| Formula | Symmetry | Theory | E_form [eV/atom] | measured |
|---|---|---|---|---|
| cubic SrThO₃ | - | HSE06 hybrid DFT | -3.20 | - |
| LuBiTe₃ | R3m, #160 | r2SCAN+D4 | -0.89 | - |
| Y₄NiCu₃Si₄ | Pmm2, #25 | r2SCAN meta-GGA | -0.74 | - |
| BiF4 | Cmce | r2SCAN+rVV10 | -2.15 | - |
| TaSbO₄ | Pna2₁, #33 | r2SCAN+rVV10 | -2.47 | - |
| monoclinic RbTaO₃ | C2/m, #12 | r2SCAN+rVV10 | -2.89 | - |
| HoZn₂ | Imma, #74 | r2SCAN meta-GGA | -0.46 | - |
| ZrTa₅C₃ | P31m, #157 | r2SCAN meta-GGA | -0.67 | - |
| LuScIr | Pnma | r2SCAN meta-GGA | -0.87 | - |
| CrP | P-6m2 | r2SCAN meta-GGA | -0.39 | CrP (Pnma): formation enthalpy = -106.7 kJ/mol (298 K, relative to red phosphorus) |
| CsLaZnTe₃ | Cmcm, #63 | r2SCAN+rVV10 | -1.35 | - |
| CaAu₂ | I4/mmm, #139 | DFT (PBE) | -0.67 | - |
| Hg3Tl | Pm-3m | r2SCAN meta-GGA | -0.04 | - |
| Li₃Be₂Si₂ | R3̄m, #166 | r2SCAN meta-GGA | -0.10 | - |
| As2Te2Se | R-3m | vdW-DF-cx | -0.07 | - |
| Ti₂CN | R3̄m, #166 | DFT (PBEsol) | -1.45 | - |